Calculated properties

When In4 Mg1 Sc3 [I4/mmm] is calculated with r2SCAN, the bulk modulus is 67 GPa.
We ran r2SCAN on Nb2 Ni1 Si2 [Immm] and found that its bulk modulus is 216 GPa.